When monoclinic Sc6C2PS3 (space group C2/m) is calculated with DFT-r2SCAN, the shear elastic modulus is 87.7 GPa, the modulus of elasticity is 211 GPa, the Poisson ratio (ν) is 0.20, the crystallographic density Dx is 3.58 g cm⁻³, the inverse volume compressibility is 119 GPa and the universal anisotropy index A^U is 0.08.